Computed values

With r2SCAN+D3(BJ)-ATM, we obtain for a neutral Ta vacancy (14-fold site) in Ta8W in I4/mmm (27-atom cell) a density of states within about 0.4 eV of the Fermi level of 1.157 states/eV per atom. Calculations on the neutral Te vacancy (VTe) in HfTiSe2Te2 in #164 (54-atom cell) with r2SCAN+D3(BJ) yield a density of states within about 0.4 eV of the Fermi level of 0.502 states/eV per atom. Calculations on Ni at the Cu position (NiCu) in YCu6O8Cl in #225 (1 in 12) with SG4 yield a density of states within about 0.4 eV of the Fermi level of 0.513 states/eV per atom. With r2SCAN+D3(BJ)-ATM, we obtain for a neutral Ru vacancy (site 1 of 3) in Ru3CuAl4 in P4/mmm (32-atom cell) a density of states within about 0.4 eV of the Fermi level of 0.393 states/eV per atom. With r²SCAN, we obtain for Ga substituting for Fe in MnFe2Co2Ni7 in P4/mmm (1 in 8) a density of states within about 0.4 eV of the Fermi level of 0.624 states/eV per atom, a spin polarisation near the Fermi level of -52.03 %, a net spin moment of the cell of 67.83 μB and a largest spin moment on one atom of 3.625 μB. Calculations on Sc3RuGa2Al2Zn in #38 with HISS yield a density of states within about 0.4 eV of the Fermi level of 0.490 states/eV per atom and an energy of mixing from Sc3RuGa2Al3 and Sc3RuGa2Zn3 in the P-62m structure of 0.931 meV/atom. With GGA-PBEsol, we obtain for Al at the Nb position (AlNb) in CuAu-type NbIr (25% Al) a density of states within about 0.4 eV of the Fermi level of 0.689 states/eV per atom. Calculations on Mo4Cr9 in R-3m with r2SCAN+rVV10 yield a density of states within about 0.4 eV of the Fermi level of 1.092 states/eV per atom. Calculations on a neutral Cr vacancy in CrPt2Pd in P4/mmm (32-atom cell) with HISS yield a density of states within about 0.4 eV of the Fermi level of 0.534 states/eV per atom, a spin polarisation near the Fermi level of 37.28 %, a net spin moment of the cell of 17.57 μB and a largest spin moment on one atom of 3.727 μB. With r2SCAN+SOC, we obtain for LaCuAlSi2 in #119 a density of states within about 0.4 eV of the Fermi level of 0.388 states/eV per atom. Calculations on a neutral N vacancy in Fe7GaN2 in Fm-3m (40-atom cell) with SCAN+rVV10 yield a density of states within about 0.4 eV of the Fermi level of 0.696 states/eV per atom, a spin polarisation near the Fermi level of -64.32 % and a largest spin moment on one atom of 3.075 μB. Calculations on Nb at the Rh position (NbRh) in CsCl-type RhIn (1 in 16) with HSE yield a density of states within about 0.4 eV of the Fermi level of 0.352 states/eV per atom. With r2SCAN+rVV10, we obtain for MgIrP in #157 a density of states within about 0.4 eV of the Fermi level of 0.226 states/eV per atom. Calculations on the neutral Sc vacancy (VSc) in Sc2PdCu in #123 (32-atom cell) with GGA-PBEsol yield a density of states within about 0.4 eV of the Fermi level of 0.737 states/eV per atom. Calculations on a neutral Ge-on-Sn antisite (next to 2 C) in Sn2Si6C5Ge3 in Pm (32-atom cell) with r2SCAN-L yield a density of states within about 0.4 eV of the Fermi level of 0.162 states/eV per atom. With LDA, we obtain for Y2Cu4GaAl3 in #115 a density of states within about 0.4 eV of the Fermi level of 0.481 states/eV per atom.